Formula; Symmetry; Case; Method; Energy relative to the Pm order with 50% unlike pairs [meV/atom]
triclinic ordered Ga0.375Al0.625N; P1, No. 1; P1 site ordering, fraction of unlike pairs = 58%; r²SCAN; -3.805